Calculated properties

When Ga5Zn4Ag (C2/m, No. 12) is calculated with DFT (r2SCAN), the Ag 4d contribution to N(EF) in states per eV per Ag atom is 0.055, the Zn 3d contribution to N(EF) in states per eV per Zn atom is 0.010, the Ga 4s contribution to N(EF) in states per eV per Ga atom is 0.093 and the Ga 4p contribution to N(EF) in states per eV per Ga atom is 0.31. We ran DFT (r2SCAN) on Ir7Mg4Ge6 (Im-3m, No. 229) and found that its Ir 5d contribution to N(EF) in states per eV per Ir atom is 0.40, its Ge 4s contribution to N(EF) in states per eV per Ge atom is 0.031 and its Ge 4p contribution to N(EF) in states per eV per Ge atom is 0.40. We ran DFT (r2SCAN) on AgTiZr2C (P4/mmm, No. 123) and found that its Zr 4d contribution to N(EF) in states per eV per Zr atom is 0.64, its Ti 3d contribution to N(EF) in states per eV per Ti atom is 0.85, its Ag 4d contribution to N(EF) in states per eV per Ag atom is 0.12 and its C 2p contribution to N(EF) in states per eV per C atom is 0.062. When Ni2Fe3 (Immm, No. 71) is calculated with DFT (r2SCAN), the Fe 3d contribution to N(EF) in states per eV per Fe atom is 0.60 and the Ni 3d contribution to N(EF) in states per eV per Ni atom is 0.41. We ran DFT (r2SCAN) on SrPtSn3 (I4mm) and found that its Sr 4d contribution to N(EF) in states per eV per Sr atom is 0.19, its Pt 5d contribution to N(EF) in states per eV per Pt atom is 0.21, its Sn 5s contribution to N(EF) in states per eV per Sn atom is 0.056 and its Sn 5p contribution to N(EF) in states per eV per Sn atom is 0.33. We ran DFT (r2SCAN) on Sn2AuPd6 (C2/m, No. 12) and found that its Pd 4d contribution to N(EF) in states per eV per Pd atom is 0.27, its Au 5d contribution to N(EF) in states per eV per Au atom is 0.081, its Sn 5s contribution to N(EF) in states per eV per Sn atom is 0.071 and its Sn 5p contribution to N(EF) in states per eV per Sn atom is 0.39. When Sn2NbTi3C2 (P3m1, No. 156) is calculated with DFT (r2SCAN), the Ti 3d contribution to N(EF) in states per eV per Ti atom is 0.77, the Nb 4d contribution to N(EF) in states per eV per Nb atom is 0.95, the Sn 5s contribution to N(EF) in states per eV per Sn atom is 0.029, the Sn 5p contribution to N(EF) in states per eV per Sn atom is 0.21 and the C 2p contribution to N(EF) in states per eV per C atom is 0.057. We ran DFT (r2SCAN) on AlNbTa2 (P4/mmm, No. 123) and found that its Ta 5d contribution to N(EF) in states per eV per Ta atom is 0.64, its Nb 4d contribution to N(EF) in states per eV per Nb atom is 0.36 and its Al 3p contribution to N(EF) in states per eV per Al atom is 0.074. We ran DFT (r2SCAN) on SnAuV2 (I4/mmm, No. 139) and found that its V 3d contribution to N(EF) in states per eV per V atom is 0.66, its Au 5d contribution to N(EF) in states per eV per Au atom is 0.076, its Sn 5s contribution to N(EF) in states per eV per Sn atom is 0.016 and its Sn 5p contribution to N(EF) in states per eV per Sn atom is 0.14. We ran DFT (r2SCAN) on AlPt6La2Si (Pmmn, No. 59) and found that its La 5d contribution to N(EF) in states per eV per La atom is 0.48, its La 4f contribution to N(EF) in states per eV per La atom is 0.051, its Pt 5d contribution to N(EF) in states per eV per Pt atom is 0.28, its Al 3p contribution to N(EF) in states per eV per Al atom is 0.44 and its Si 3p contribution to N(EF) in states per eV per Si atom is 0.51. When Ga3Ir4Cr (P4/mmm, No. 123) is calculated with DFT (r2SCAN), the Cr 3d contribution to N(EF) in states per eV per Cr atom is 0.67, the Ir 5d contribution to N(EF) in states per eV per Ir atom is 0.29, the Ga 4s contribution to N(EF) in states per eV per Ga atom is 0.004 and the Ga 4p contribution to N(EF) in states per eV per Ga atom is 0.043. We ran DFT (r2SCAN) on AlCa3Li2 (P-3m1, No. 164) and found that its Ca 3d contribution to N(EF) in states per eV per Ca atom is 0.58 and its Al 3p contribution to N(EF) in states per eV per Al atom is 0.68. We ran DFT (r2SCAN) on CuRh14Mg (P4/mmm, No. 123) and found that its Rh 4d contribution to N(EF) in states per eV per Rh atom is 1.37 and its Cu 3d contribution to N(EF) in states per eV per Cu atom is 0.79. We ran DFT (r2SCAN) on RhNi2Sc (P4/mmm, No. 123) and found that its Sc 3d contribution to N(EF) in states per eV per Sc atom is 0.37, its Ni 3d contribution to N(EF) in states per eV per Ni atom is 0.60 and its Rh 4d contribution to N(EF) in states per eV per Rh atom is 0.66. We ran DFT (r2SCAN) on Zn4Cu2Ni3 (C2/m, No. 12) and found that its Ni 3d contribution to N(EF) in states per eV per Ni atom is 0.62, its Cu 3d contribution to N(EF) in states per eV per Cu atom is 0.088 and its Zn 3d contribution to N(EF) in states per eV per Zn atom is 0.010. We ran DFT (r2SCAN) on β-AuSe and found that its Au 5d contribution to N(EF) in states per eV per Au atom is 0.094 and its Se 4p contribution to N(EF) in states per eV per Se atom is 0.089.